Simulation summary

When transport of a substitutional Ag atom with an accompanying vacancy on the Ru sublattice along the Σ3 (111)[1-10] symmetric tilt grain boundary of CsCl-prototype RuAl is calculated with r2SCAN meta-GGA (remark: not checked against measurements), the defect formation energy at the boundary minus that of the same defect in bulk RuAl is -1.16 eV.